Calculated properties

r2SCAN-D4//ωB97X-D3(BJ) predicts that the gas-phase dissociative ionization e⁻ + YCl3(py) → YCl3⁺ + pyridine + 2 e⁻ (py: pyridine) (remark: not checked against measurements) has a reaction threshold energy from thermochemistry at 0 K of 11.94 eV. RPBE//r2SCAN+rVV10 gives the reaction O-H* + SiH3(NSi2H6) → O-SiH3* + disilazane (first ligand exchange) on hydroxylated α-Al2O3(0001) with 15.3 bridging OH/nm² (1.37 nm² supercell) (remark: r2SCAN+rVV10 missed its lab check on barriers) an E_act, greatest rise from an energy minimum to a first-order saddle point of 1.16 eV and a reverse activation barrier, largest minimum-to-saddle rise of 1.46 eV. HSE06 ΔSCF on r2SCAN+rVV10 geometries gives a C atom (in C4F5; bonded to 2 F and C; C-F 1.31 Å, C-C 1.33 Å) of reacted hexafluorobutadiene (split into C4F5 (on Si) and F (on Si)) on F-covered Si(100)-p(2×1) with all dimers doubly occupied (one F per dimer Si) (surface concentration Γ = 0.85 nm⁻²) (remark: its lab check passed, but had no case like this; other products may be lower) a binding energy Eb of the carbon 1s level with respect to the vacuum level of the surface without adsorbates (calibrated to one measured line) of 295.02 eV. G0W0@ωB97X-D3(BJ)//ωB97X-D3(BJ) predicts that gaseous Ge(OH)(dmap) (name: (1-dimethylamino-2-propoxo)(hydroxo)germanium) (remark: not checked against measurements) has an ionization energy of occupied level 23, counted from the highest, degenerate levels grouped of 30.2 eV. r2SCAN-D4//ωB97X-D3(BJ) gives the gas-phase silylation MoH2(EtCp)2 + SiH4 → MoH2(EtCp)(SiH3) + EtCpH (EtCpH: 1-ethylcyclopentadiene) (remark: not checked against measurements; the saddle lies below the separated products; part of the path wasn't followed, so the barrier may be higher) an enthalpy of activation at 298 K (singlet pathway, from separated reactants) of 150.9 kJ/mol. HSE06 predicts that Au on the Al site (AuAl) in 2H-aluminium nitride (net magnetization 1 μB (q = -1), 0 μB (q = -2)) has a ΔQ (-1/-2) of 3.08 amu^½ Å and a largest single-atom relaxation between charge states -1 and -2 of 0.25 angstrom. r2SCAN+rVV10 on rescaled r2SCAN geometries gives F migration by the interstitial mechanism in Ta5N6 (P63/mcm) (remark: not checked against measurements; the real crystal is probably full of vacancies, unlike this ideal one) a classical migration barrier in the [001] direction (no zero-point correction) of 2.51 eV and a ZPE-corrected migration barrier in the [001] direction (ZPE from r2SCAN) of 2.54 eV. r2SCAN gives an In atom (bonded to 6 O; 3.84 Å from the defect) at an O vacancy (charge +2; the missing O was bonded to 2 In and 2 Zn; nearest metals Zn at 2.3 Å, In at 2.4 Å, In at 2.4 Å, Zn at 2.7 Å and In at 3.8 Å) in amorphous oxide of In and Zn in the atomic ratio 5:1 (remark: not checked against measurements; a learned potential made the glass; without the cell's charged background, about 0.2 eV higher per unit of positive charge; with the core hole its sign may differ) an In 1s binding energy shift without final-state effects, relative to the In average in the defect-free film of -0.63 eV and an initial-state In 1s core-level binding energy shift relative to the same atom in the defect-free structure of 0.10 eV.